Calculated properties

formula  space group  system  method  remark  result
Mg2Ga (0001) surface  No. 194  thickness t = 14.4 Å  MS2  -  density of states within about 0.2 eV of the Fermi level 0.370 states/eV per atom
Ba3In2Bi4 (010) surface  No. 12  thickness t = 9.8 Å  optB88-vdW  -  density of states within about 0.2 eV of the Fermi level 0.410 states/eV per atom
BaVNiP2  No. 119  -  DFT (PBEsol)  -  density of states within about 0.2 eV of the Fermi level 0.452 states/eV per atom; spin polarisation near the Fermi level 49.28 %; shear modulus (Hill average) 47.56 GPa; Young's modulus (Hill average) 119.6 GPa; elastic constant C11 158.6 GPa; elastic constant C12 53.51 GPa
Nb3VN4 (11-20) surface  No. 156  thickness t = 7.8 Å  r2SCAN+SOC  -  density of states within about 0.2 eV of the Fermi level 0.387 states/eV per atom
HfNi2As2 (11-20) surface  No. 164  thickness t = 7.9 Å  HISS  -  density of states within about 0.2 eV of the Fermi level 0.314 states/eV per atom
La2PtSe (11-20) surface  No. 166  thickness t = 12.4 Å  BEEF-vdW  -  density of states within about 0.2 eV of the Fermi level 0.660 states/eV per atom
Y5CuIn4  No. 123  -  hybrid DFT (HSE06)  -  density of states within about 0.2 eV of the Fermi level 0.497 states/eV per atom
Ti8N3O2  C2/m  (110) surface, 5.0 Å film  DFT (r2SCAN)  -  density of states within about 0.2 eV of the Fermi level 0.731 states/eV per atom
Sc5Ag4Zn  P4/mmm  (101) surface, 9.9 Å film  hybrid DFT (HSE06)  -  density of states within about 0.2 eV of the Fermi level 0.597 states/eV per atom
Pt2Ag3 (001) surface  No. 84  thickness t = 8.0 Å  DFT (r2SCAN)  -  density of states within about 0.2 eV of the Fermi level 0.708 states/eV per atom
Ag4Cu (100) surface  No. 129  thickness t = 11.4 Å  r2SCAN+D3(BJ)  -  density of states within about 0.2 eV of the Fermi level 0.297 states/eV per atom
Ba4SnP (101) surface  No. 123  thickness t = 18.2 Å  r2SCAN+SOC  -  density of states within about 0.2 eV of the Fermi level 0.573 states/eV per atom
AuCuZn2 (100) surface  No. 59  thickness t = 4.4 Å  hybrid DFT (HSE06)  doubtful  density of states within about 0.2 eV of the Fermi level 0.269 states/eV per atom
SiTe  No. 166  -  r2SCAN-L  -  density of states within about 0.2 eV of the Fermi level 0.110 states/eV per atom
Co3PtPd2  C2/m  (100) surface, 5.5 Å film  hybrid DFT (HSE06)  doubtful: the cells may be in different spin or electronic states, so their differences needn't come from the stated change  density of states within about 0.2 eV of the Fermi level 0.309 states/eV per atom; spin polarisation near the Fermi level -20.25 %; largest spin moment on one atom 2.396 μB
ZrB2  -  (10-11) slab, roughly 13 Å in thickness, outermost Zr sites occupied by Hf  DFT (r2SCAN)  -  density of states within about 0.2 eV of the Fermi level 0.192 states/eV per atom